Calculated properties

Task: estimate the HSE06 on r2SCAN geometries result for an O atom (bonded to 4 In; 3.59 Å from the defect) at an O vacancy holding two H (charge +2; as one H on metal and a hydroxyl; the missing O was bonded to 1 In, 1 Ga and 2 Zn; nearest metals Ga at 1.9 Å, Zn at 2.1 Å, Zn at 2.5 Å, In at 2.6 Å and Ga at 3.5 Å) in amorphous InGaZnO4 generated with a cooling rate of 3 K/ps (remark: such values missed their lab check; a learned potential made the glass; includes a lasting rearrangement of the glass).
Answer: ¹⁷O C_Q 1.82 MHz

Task: estimate the r2SCAN result for an O atom (bonded to 2 In, 1 Ga and 1 Zn; 2.79 Å from the defect) at an O vacancy holding two H (charge 0; as two H on metals; the missing O was bonded to 2 In and 2 Zn; nearest metals Zn at 1.9 Å, In at 2.2 Å, Zn at 2.5 Å, In at 2.5 Å and Zn at 3.0 Å) in amorphous InGaZnO_x (In/Ga/Zn molar ratio 3/1/1) (remark: such values missed their lab check; a learned potential made the glass).
Answer: ¹⁷O C_Q 1.66 MHz and η (EFG) 0.82

Task: estimate the LAK on r2SCAN geometries result for an O atom (bonded to 3 Ga; 3.06 Å from the defect) at interstitial H (charge -1; as H on metal; nearest metals Ga at 1.7 Å, In at 2.0 Å, Ga at 3.1 Å, Ga at 3.2 Å and Ga at 3.2 Å) in amorphous In-Ga oxide (In:Ga = 1:5) (remark: such values missed their lab check; a learned potential made the glass; usually not the lowest form at this charge; includes a lasting rearrangement of the glass; the sign means little, as η is near 1).
Answer: ¹⁷O C_Q -3.71 MHz

Q: What does LAK on r2SCAN geometries give for an O atom (bonded to 1 In, 1 Ga and 1 Zn; to 1 In, 1 Ga and 2 Zn without the defect; 1.61 Å from the defect) at interstitial H (charge +1; as a hydroxyl; nearest metals Zn at 2.3 Å, Ga at 2.4 Å, Ga at 2.7 Å, Zn at 2.9 Å and Zn at 3.1 Å) in amorphous InGaZnO_x (In/Ga/Zn molar ratio 1/1/2) (remark: such values missed their lab check; a learned potential made the glass; includes a lasting rearrangement of the glass)?
A: The ¹⁷O C_Q is -3.80 MHz.